When Zr3Sn in Pmmn is calculated with r²SCAN, the density of states within about 0.2 eV of the Fermi energy is 0.770 states/eV per atom.